We ran r2SCAN on Pt on Ga's site in InGaZnO4 [P2/m] (with its cations ordered, in its lowest form at each charge) (remark: not checked against measurements) and found that its relaxation volume at charge +1, Fermi level at the top of the valence band is 7.4 Å3, its Ω_rel for q = +1 with E_F at the conduction-band minimum is 10.6 Å3, its biaxial strain coefficient of the formation energy ((001) plane, tensile strain positive) in charge state +1, Fermi energy at the valence-band maximum is -26 meV/% and its linear coefficient of E_f(ε) for uniaxial stress in the [100] direction, ε > 0 in tension, charge state +1, ε_F at the VBM is 53 meV/%.

We ran r2SCAN on the complex formed by C incorporated on the Si sublattice and the Si vacancy (C_Si–V_Si) in α-quartz silica (net charge 0 e) (remark: such values missed their lab check; the frozen core may make Si's shifts 10 to 20% too large) and found that its ΔE_B(Si 2p) w.r.t. perfect bulk (initial-state approx., 1 atom, 2.6 Å from defect center) is 0.57 eV and its ΔE_B(Si 2p) w.r.t. perfect bulk (initial-state approx., 1 atom, 2.9 Å from defect center) is 0.57 eV.

We ran r2SCAN ΔSCF on r2SCAN+rVV10 geometries on an O atom (bonded to 2 Si of the surface) of reacted N2O (split into N2 (with no bond to the surface) and O (on Si)) on Si(100)-(2×1) with one OH and one H coadsorbed on each dimer in a non-alternating arrangement along the row (0.85 nm⁻² coverage) (remark: other products may be lower) and found that its O 1s BE (vs. E_vac of the adsorbate-free surface, one-point calibration to experiment) is 535.75 eV.

We ran r2SCAN+rVV10//rev-vdW-DF2 on the reaction 13/6 MoSi2(s) + Mo((CH3)3CN)2(N(CH3)2)2(g) → Si3N4(s) + 19/6 MoC(s) + 4/3 SiC(s) + 15/2 CH4(g) (remark: this method missed its lab check, putting depositions too far uphill) and found that its reaction energy without zero-point or thermal corrections is -10.97 eV, its reaction Gibbs energy at 200 °C with all gaseous species at partial pressures of 1 bar is -15.16 eV, its reaction Gibbs energy at 300 °C with all gaseous species at partial pressures of 1 bar is -15.88 eV and its reaction Gibbs energy at 400 °C with all gaseous species at partial pressures of 1 bar is -16.59 eV.

When the reaction [C6H6N]* + Mo(C6H6)2 → [C6H6N]Mo(C6H6)* + C6H6 at a full inhibitor layer of aniline (bound by aniline + OH* → C6H6N* + H2O; 4.5 per nm²) on amorphous Al2O3 with 7.2 OH per nm² (1.11 nm² cell, gas at 10 Pa) is calculated with transition-state theory on rev-vdW-DF2//r2SCAN+rVV10 (remark: not checked against measurements; one patch of a glass that a learned potential made; the slab has a lower form; with estimated vibrations), the activation energy from the local Arrhenius slope for gaseous product desorption at 250 °C is 0.22 eV and the log10 of the desorption rate constant of the gaseous product in s⁻¹ at 250 °C is 13.0.

When the reaction O-H* + Hf(NO3)4 → O-Hf(NO3)3* + HNO3 on β-Si3N4(0001) surface terminated with 6.0 OH nm⁻² and 6.0 NH nm⁻² (A = 1.50 nm², P = 10 Pa) is calculated with transition-state theory on HSE06-D3(BJ)//r2SCAN+rVV10 (remark: r2SCAN+rVV10 missed its lab check on sticking probabilities; includes a surface proton's move; the slab has a lower form), the lg(r_net / s⁻¹) per site, competing pathways excluded, T = 150 °C is 0.2, the lg(r_net / s⁻¹) per site, competing pathways excluded, T = 250 °C is 2.3, the lg(r_net / s⁻¹) per site, competing pathways excluded, T = 350 °C is 1.6 and the lg(r_net / s⁻¹) per site, competing pathways excluded, T = 450 °C is 1.0.

When Ta incorporated on the Hf sublattice (Ta_Hf) in monoclinic hafnium oxide (total spin moment of 1 μB in the 0 charge state and 2 μB in the -1 charge state) is calculated with DD-r2SCAN (remark: the host also self-traps holes; such values missed their lab check), the emission bandwidth at 0 K for hole capture by a center of charge -1 is 0.54 eV.

When gaseous SeH(NH2) (name: amidohydridoselenium) is calculated with PBE0-D3(BJ)//ωB97X-D3(BJ) (remark: not checked against measurements), the VIE is 9.26 eV, the ionization energy (adiabatic) is 8.30 eV, the AEA (anion consists of loosely bound fragments) is 0.17 eV and the E(neutral) − E(anion) at the optimised anion geometry (weakly bound fragments) is 2.49 eV.

When the short-circuited Ru(0001)/Pca2_1-Hf0.5Zr0.5O2(111)/Ru(0001) heterostructure (6 cation planes thick, ordered alloy, hcp Ru strained to fit the film, abrupt single-domain model, polarization counted from cubic fluorite, polarized from bottom to top, with one added H atom just under cation plane 6 from the bottom (by its place in the cubic fluorite), one per 45 Å², neutral cell) is calculated with r2SCAN+rVV10 (remark: not checked against measurements), the formation energy of the added H (relative to H2 at 0 K, uncorrected) is 0.53 eV, the defect-induced Bader electron gain of the bottom electrode's own atoms is 0.04, the ΔN_e (Bader, defect to top electrode's own atoms) is 0.28 and the Bader charge of the added H is 0.60 e.

We ran LDA on r2SCAN+rVV10 geometries on a free-standing TiO2(001) thin film (rutile, P42/mnm, 10 cation layers) (cell: 2×2, cell area: 84 Å², H2O uptake: 12 per face per cell) (remark: the same calculation in r2SCAN+rVV10 missed its lab check) and found that its specific surface energy (mean of both faces, relative to the crystal and free H2O at 0 K) is -1.58 J/m² and its ΔE per adsorbed H2O with respect to the clean film (negative when adsorption is favored) is -1.385 eV.

When gaseous SeOCl2 (name: dichlorooxoselenium) is calculated with ωB97X-D3(BJ), the zero point energy (ZPE) is 0.158 eV.

We ran r2SCAN on an O atom (bonded to 2 In and 1 Zn; 3.17 Å from the defect) at interstitial H (charge -1; as H on metal; nearest metals In at 1.8 Å, In at 2.1 Å, Ga at 2.9 Å, In at 3.6 Å and In at 3.7 Å) in In-Ga-Zn oxide (amorphous, 10:1:1 metal atomic ratio) (remark: not checked against measurements; a learned potential made the glass; usually not the lowest form at this charge; without the cell's charged background, about 0.2 eV higher per unit of positive charge; with the core hole its sign may differ) and found that its initial-state ΔBE(O 1s) vs. the O mean in the defect-free film is -0.40 eV and its initial-state ΔBE(O 1s) vs. the same atom without the defect is -0.17 eV.